Simulation summary

Formula  Space group  Case  Method  Remark  Result
Y2Mo4O15  P21/c  holes  r²SCAN + spin-orbit coupling  The holes are so heavy that they may hop rather than move in bands, which the calculation assumes  S (900 K, doping 1e+18 cm⁻³) 849 μV/K; S (900 K, doping 1e+19 cm⁻³) 650 μV/K; S (900 K, doping 1e+20 cm⁻³) 452 μV/K; S (900 K, doping 1e+21 cm⁻³) 255 μV/K
tetragonal HgAu2F8  P4/mcc, no. 124  conduction-band electrons  HSE06 + spin-orbit coupling  -  S (900 K, doping 1e+18 cm⁻³) -668 μV/K; S (900 K, doping 1e+19 cm⁻³) -471 μV/K; S (900 K, doping 1e+20 cm⁻³) -276 μV/K; S (900 K, doping 1e+21 cm⁻³) -102 μV/K
orthorhombic Ba2PdH4  Pnma, no. 62  conduction-band electrons  HSE06 + spin-orbit coupling  -  S (900 K, doping 1e+18 cm⁻³) -736 μV/K; S (900 K, doping 1e+19 cm⁻³) -538 μV/K; S (900 K, doping 1e+20 cm⁻³) -342 μV/K; S (900 K, doping 1e+21 cm⁻³) -163 μV/K
monoclinic BaPd(PO4)2  C2/m, no. 12  free holes  r²SCAN + spin-orbit coupling  The undoped crystal's own electrons and holes change the coefficient by 10 μV/K or more up to 10¹⁸ per cm³ at 900 K, and the second set's often at heavier doping and lower temperature too. Those values hang on the gap, and on giving electrons and holes the same relaxation time. r2SCAN usually makes a gap too narrow. HSE06 gives these bands a gap of 2.62 eV  S (900 K, doping 1e+18 cm⁻³) 600 μV/K; S (900 K, doping 1e+19 cm⁻³) 574 μV/K; S (900 K, doping 1e+20 cm⁻³) 378 μV/K; S (900 K, doping 1e+21 cm⁻³) 176 μV/K
orthorhombic Sr3Al2N4  Pnna, no. 52  free holes  HSE06 + spin-orbit coupling  -  S (900 K, doping 1e+18 cm⁻³) 777 μV/K; S (900 K, doping 1e+19 cm⁻³) 578 μV/K; S (900 K, doping 1e+20 cm⁻³) 379 μV/K; S (900 K, doping 1e+21 cm⁻³) 175 μV/K
monoclinic Ba3Si2P4  C2/c, no. 15  conduction-band electrons  r²SCAN + spin-orbit coupling  The undoped crystal's own electrons and holes change the coefficient by 10 μV/K or more up to 10¹⁸ per cm³ at 900 K, and the second set's often at heavier doping and lower temperature too. Those values hang on the gap, and on giving electrons and holes the same relaxation time. r2SCAN usually makes a gap too narrow. HSE06 gives these bands a gap of 1.24 eV  S (900 K, doping 1e+18 cm⁻³) -500 μV/K; S (900 K, doping 1e+19 cm⁻³) -408 μV/K; S (900 K, doping 1e+20 cm⁻³) -228 μV/K; S (900 K, doping 1e+21 cm⁻³) -85 μV/K
chalcopyrite-type CuPN2  -  conduction-band electrons  HSE06 + spin-orbit coupling  -  S (900 K, doping 1e+18 cm⁻³) -516 μV/K; S (900 K, doping 1e+19 cm⁻³) -320 μV/K; S (900 K, doping 1e+20 cm⁻³) -142 μV/K
tetragonal CuIn3P2Te2  P-4m2, no. 115  free holes  r²SCAN + spin-orbit coupling  The undoped crystal's own electrons and holes change the coefficient by 10 μV/K or more up to 10¹⁹ per cm³ at 600 K and up to 10¹⁹ at 900 K, and the second set's often at heavier doping and lower temperature too. Those values, of which some even have their sign reversed, hang on the gap, and on giving electrons and holes the same relaxation time. r2SCAN usually makes a gap too narrow. HSE06 gives these bands a gap of 0.66 eV  S (900 K, doping 1e+18 cm⁻³) -113 μV/K; S (900 K, doping 1e+19 cm⁻³) 115 μV/K; S (900 K, doping 1e+20 cm⁻³) 268 μV/K; S (900 K, doping 1e+21 cm⁻³) 120 μV/K
sulvanite-type copper tantalum telluride  -  conduction-band electrons  r²SCAN + spin-orbit coupling  The undoped crystal's own electrons and holes change the coefficient by 10 μV/K or more up to 10¹⁸ per cm³ at 900 K, and the second set's often at heavier doping and lower temperature too. Those values hang on the gap, and on giving electrons and holes the same relaxation time. r2SCAN usually makes a gap too narrow. HSE06 gives these bands a gap of 1.58 eV  S (900 K, doping 1e+18 cm⁻³) -658 μV/K; S (900 K, doping 1e+19 cm⁻³) -537 μV/K; S (900 K, doping 1e+20 cm⁻³) -340 μV/K; S (900 K, doping 1e+21 cm⁻³) -150 μV/K
rhombohedral K4CdBr6  R-3c, no. 167  free holes  HSE06 + spin-orbit coupling  The holes are so heavy that they may hop rather than move in bands, which the calculation assumes  S (900 K, doping 1e+18 cm⁻³) 814 μV/K; S (900 K, doping 1e+19 cm⁻³) 616 μV/K; S (900 K, doping 1e+20 cm⁻³) 418 μV/K; S (900 K, doping 1e+21 cm⁻³) 219 μV/K
triclinic BaAg2GeTe3S  P1, no. 1  conduction-band electrons  HSE06 + spin-orbit coupling  -  S (900 K, doping 1e+18 cm⁻³) -298 μV/K; S (900 K, doping 1e+19 cm⁻³) -324 μV/K; S (900 K, doping 1e+20 cm⁻³) -156 μV/K
monoclinic zinc tantalate (ZnTa2O6)  C2/m, no. 12  free holes  HSE06 + spin-orbit coupling  -  S (900 K, doping 1e+18 cm⁻³) 802 μV/K; S (900 K, doping 1e+19 cm⁻³) 604 μV/K; S (900 K, doping 1e+20 cm⁻³) 406 μV/K; S (900 K, doping 1e+21 cm⁻³) 209 μV/K
orthorhombic InAl2N3  Cmc21, no. 36  free holes  r²SCAN + spin-orbit coupling  -  S (900 K, doping 1e+18 cm⁻³) 850 μV/K; S (900 K, doping 1e+19 cm⁻³) 652 μV/K; S (900 K, doping 1e+20 cm⁻³) 454 μV/K; S (900 K, doping 1e+21 cm⁻³) 261 μV/K
monoclinic ammonium metaarsenite (NH4AsO2)  P21/c, no. 14  conduction-band electrons  HSE06 + spin-orbit coupling  -  S (900 K, doping 1e+18 cm⁻³) -767 μV/K; S (900 K, doping 1e+19 cm⁻³) -568 μV/K; S (900 K, doping 1e+20 cm⁻³) -371 μV/K; S (900 K, doping 1e+21 cm⁻³) -182 μV/K
monoclinic SrGa4O7  C2/c, no. 15  conduction-band electrons  r²SCAN + spin-orbit coupling  -  S (900 K, doping 1e+18 cm⁻³) -510 μV/K; S (900 K, doping 1e+19 cm⁻³) -314 μV/K; S (900 K, doping 1e+20 cm⁻³) -137 μV/K
monoclinic RbLu(SO4)2  P2/c, no. 13  conduction-band electrons  r²SCAN + spin-orbit coupling  -  S (900 K, doping 1e+18 cm⁻³) -622 μV/K; S (900 K, doping 1e+19 cm⁻³) -426 μV/K; S (900 K, doping 1e+20 cm⁻³) -242 μV/K; S (900 K, doping 1e+21 cm⁻³) -123 μV/K